Calculated properties

O1 Zn1 (P63mc), wurtzite phase, under uniaxial compressive stress in the [10-10] direction | PBEsol (remark: not checked against measurements) | ideal strength in compression (first peak of true stress vs. strain): 11.0 GPa | compressive engineering strain at peak stress: 14 %
InAs (F-43m), in compression along [111], other stresses relaxed | r2SCAN (remark: not checked against measurements; in r2SCAN an instability sets in before the peak) | ideal strength in compression (first peak of true stress vs. strain): 14.6 GPa | compressive engineering strain at peak stress: 22 % | σ_ideal/E: 0.155
Ga2 O3 (C2/m), β-Ga₂O₃-type cell with a longest and b shortest, β = 104°, compressive strain applied along [001], otherwise stress-free | r2SCAN (remark: not checked against measurements; in r2SCAN an instability sets in before the peak) | ideal strength in compression (first peak of true stress vs. strain): 93.7 GPa | compressive engineering strain at peak stress: 24.5 % | σ_ideal/E: 0.373
Ru (Fm-3m), under uniaxial compression along [111], all other stress components relaxed | r2SCAN (remark: not checked against measurements; in r2SCAN an instability sets in before the peak) | ideal strength in compression (first peak of true stress vs. strain): 97.7 GPa | compressive engineering strain at peak stress: 14 % | σ_ideal/E: 0.160
Al3 Ta1 (I4/mmm), D0₂₂ lattice compressed along [100] under uniaxial stress, transverse and shear stresses relaxed | r2SCAN (remark: not checked against measurements) | ideal strength in compression (first peak of true stress vs. strain): 21.4 GPa | compressive engineering strain at peak stress: 11.6 % | σ_ideal/E: 0.094